First-principles data

We ran HSE06 hybrid DFT on a Rh_Ti center in ordered PbZr0.5Ti0.5O3 [R3m] and found that its nearest-neighbor Rh-O distance (charge state -1) is 2.02 Å, its distance of the Rh atom from the lattice site, charge -1 is 0.16 Å, its nearest-neighbor Rh-O distance (charge state -3) is 2.02 Å and its distance of the Rh atom from the lattice site, charge -3 is 0.79 Å.
We ran HSE06 on r²SCAN geometries on a Ga atom (bonded to 4 O at 1.81 to 1.89 Å) in a-In–Ga–Zn–O with cation ratio In:Ga:Zn = 2:3:1 (defect-free, melt-quenched sample 5) (remark: such values missed their lab check; a learned potential made the glass; the sign means little, as η is near 1) and found that its ⁷¹Ga quadrupole coupling C_Q (eQV_zz/h) is 22.0 MHz.
We ran RPBE + transition-state theory with a kT/h prefactor on an O vacancy near the interface of SiO2 on the polar faces of 4H-SiC (3.5 Å into the amorphous SiO2 from interface 1, the Si face, (0001), of 4H-SiC against SiO2, total charge 0, reaction: Si-Si + NH3 → Si-NH2 + H-Si) (remark: one path at one site in one model; the bonds that change differ from those named; more than one step, with one saddle converged; not checked against measurements) and found that its log10(k_forward [s⁻¹]), ZPE included, at 125 °C is -35.3, its log10(k_forward [s⁻¹]), ZPE included, at 400 °C is -15.4, its log10 of the ZPE-corrected reverse rate constant in s⁻¹ at 125 °C is -35.4 and its log10 of the ZPE-corrected reverse rate constant in s⁻¹ at 400 °C is -15.5.
When O_i near the a-HfO2/a-InGa3Zn2O8 interface (layer: amorphous HfO2, distance from interface 2: 4.1 Å, bonded atoms: 2 Hf + 1 O (charge 0), 5 Hf (charge -2)) is calculated with r2SCAN meta-GGA (remark: one site in one model; not converged with the cell's size; its depth differs with its charge; the same calculation in HSE06 missed its lab check), the U_eff = E(q+1) + E(q−1) − 2E(q) at q = -1 is -0.35 eV.
We ran LDA on r²SCAN+rVV10 geometries on a shorted capacitor of polar (Pca21) ZrO2 (001) between Ti-ended TiN(111) electrodes (8 cation planes thick, rock-salt TiN strained to fit the film, abrupt single-domain model, polarization counted from cubic fluorite, with 1/2 O removed for each outermost cation at its top interface) (remark: not checked against measurements; a band edge is near the Fermi level in r2SCAN+rVV10, so carriers may spill into the film; electrons in the film probably pin an interface's barrier) and found that its ferroelectric modulation of the two-interface mean electron barrier (P↑ minus P↓) is -0.12 eV.
When tetragonal (P42/nmc) ZrO2 with Al on 12.5% of the cation sites and compensating vacancies on 3.12% of the O sites, with the dopants filling adjacent cation planes in turn, normal to the polar phase's b axis (stress-free, Zr28Al4O62 cell) is calculated with HSE06 on r²SCAN+rVV10 geometries (remark: the same calculation in r2SCAN+rVV10 missed its lab check; the polar phase is strongly distorted), the ΔE vs. Pca2_1 is -26.1 meV per formula unit.
We ran PBE0-D3(BJ)/SMD//B3LYP-D4 on the reaction of HF with H3O⁺ in water that breaks the Si-O bond of Si(CH2CH2CF3)(CH3)2-OSiH3 (cluster model of a silylated oxide or low-k film) (3 additional explicit water molecules, 1 M preassociated etchant, direct pathway without adduct formation) (remark: this method missed its lab check) and found that its Gibbs energy of activation at 25 °C taken as the largest increase from the reactants or any preceding minimum is 89.1 kJ mol⁻¹ and its per-bond log10 TST rate (rate in s⁻¹) for 1 M preassociated etchant at T = 25 °C is -2.8.
We ran RPBE+D4 on interstitial B at the coincidence interface of tetragonal MoSi2(110) with two sheets of graphene (one solute atom per 0.71 nm², matched at 4:13 surface cells, rotated by 13.9°, graphene strained by 2.1% and 1.8%) (remark: not checked against measurements; an idealized interface, with no sites tried inside the graphene) and found that its E_seg at the most stable site, relative to a bulk MoSi2 interstitial site (negative = bound) is -1.37 eV.